DFT results

Within r2SCAN+rVV10, a surface Si atom (bonded to H and 3 Si; 1.4 Å below the adsorbate-free surface's top heavy atom) beside intact adsorbed MoOCl4 on Si(100)-(2×1), with one H on each dimer atom (coverage 0.85 per nm²) (remark: partly dissociated, with a bond stretched by over 18%; at best metastable, as a reacted form is lower; a bond of the surface opens) is found to have a silicon–hydrogen bond length of 1.50 Å, a min. Si-Si bond distance of 2.33 Å and a longest Si–Si bond length of 2.35 Å.